{"formula": "Cu₂MgSnSe₄", "sg": "Pmn2₁, #31", "xc": "DFT-r2SCAN", "formation energy [eV/atom]": -0.6}
{"formula": "FrLuPo2", "sg": "R-3m", "xc": "r²SCAN+rVV10", "formation energy [eV/atom]": -1.3}
{"formula": "La₄Rh₂Ga", "sg": "Cc, #9", "xc": "DFT-r2SCAN", "formation energy [eV/atom]": -0.7}
{"formula": "TiTaW₄", "sg": "Cmmm, #65", "xc": "DFT-r2SCAN", "formation energy [eV/atom]": -0.1}
{"formula": "Ca2AuZn4Ga3", "sg": "P-4m2", "xc": "DFT-r2SCAN", "formation energy [eV/atom]": -0.4}
{"formula": "Pd₂AgGa₂", "sg": "P4/mbm, #127", "xc": "DFT-r2SCAN", "formation energy [eV/atom]": -0.5}
{"formula": "Rb₃PbZn₂F₉", "sg": "P-3m1, #164", "xc": "DFT-r2SCAN", "formation energy [eV/atom]": -2.8}
{"formula": "Y4SnTeSe2", "sg": "P2/m", "xc": "r²SCAN+rVV10", "formation energy [eV/atom]": -1.7}
{"formula": "LaRhAuGa2", "sg": "P4/nmm", "xc": "DFT-r2SCAN", "formation energy [eV/atom]": -0.8}
{"formula": "ZnGa₃Al", "sg": "P-1, #2", "xc": "DFT-r2SCAN", "formation energy [eV/atom]": 0.1}
{"formula": "Ba₂Sr₃InAl₅", "sg": "P-6m2, #187", "xc": "DFT-r2SCAN", "formation energy [eV/atom]": -0.4}
{"formula": "BaWF₅", "sg": "C2/c, #15", "xc": "r²SCAN+U", "formation energy [eV/atom]": -3.2}
{"formula": "RbBaTaS₄", "sg": "Pnma, #62", "xc": "r²SCAN+rVV10", "formation energy [eV/atom]": -1.7}
{"formula": "Cs₂SiH₄F₂", "sg": "C2/m, #12", "xc": "DFT-r2SCAN", "formation energy [eV/atom]": -1.3}
{"formula": "K2HgPdBr6", "sg": "P21/c", "xc": "r²SCAN+rVV10", "formation energy [eV/atom]": -1.1}
{"formula": "Sr2OSe", "sg": "P21/c", "xc": "r²SCAN+rVV10", "formation energy [eV/atom]": -2.6}
{"formula": "InNbOCl₄", "sg": "C2, #5", "xc": "r²SCAN+rVV10", "formation energy [eV/atom]": -1.7}
{"formula": "Sr₂RhN", "sg": "P4/mmm, #123", "xc": "r²SCAN+rVV10", "formation energy [eV/atom]": -0.6}
{"formula": "NaTcO(PO4)", "sg": "C2/c", "xc": "DFT-r2SCAN", "formation energy [eV/atom]": -2.1}
{"formula": "Nb5Pt", "sg": "Cmmm", "xc": "DFT-r2SCAN", "formation energy [eV/atom]": -0.2}
{"formula": "Tb2B2C3", "sg": "Cmmm", "xc": "DFT-r2SCAN", "formation energy [eV/atom]": -0.4}
{"formula": "Mg₂Pd₆Pt", "sg": "P4₂/mnm, #136", "xc": "DFT-r2SCAN", "formation energy [eV/atom]": -0.4}
{"formula": "Mg₁₄CrBi", "sg": "Amm2, #38", "xc": "DFT-r2SCAN", "formation energy [eV/atom]": 0.0}
{"formula": "Rh₄Zn₃Si", "sg": "I4/mmm, #139", "xc": "DFT-r2SCAN", "formation energy [eV/atom]": -0.6}
{"formula": "RuSn₂", "sg": "I4/mcm, #140", "xc": "DFT-r2SCAN", "formation energy [eV/atom]": -0.1}
{"formula": "LaCoGa4", "sg": "Pmma", "xc": "DFT-r2SCAN", "formation energy [eV/atom]": -0.5}
{"formula": "SrSn₂Te₃", "sg": "P-3m1, #164", "xc": "r²SCAN+rVV10", "formation energy [eV/atom]": -0.8}
{"formula": "AgIn₃Sn₂Se₈", "sg": "R3m, #160", "xc": "r²SCAN+rVV10", "formation energy [eV/atom]": -0.5}
{"formula": "MnRh₁₄Ir", "sg": "P4/mmm, #123", "xc": "DFT-r2SCAN", "formation energy [eV/atom]": -0.1}
{"formula": "ordered Mg₂Ga₀.₅Al₀.₅", "sg": "Amm2, #38", "xc": "DFT-r2SCAN", "formation energy [eV/atom]": 0.0}
{"formula": "Sc2Cu7", "sg": "R-3m", "xc": "DFT-r2SCAN", "formation energy [eV/atom]": -0.2}
{"formula": "Cu2TiAl", "sg": "P63/mmc", "xc": "DFT-r2SCAN", "formation energy [eV/atom]": -0.3}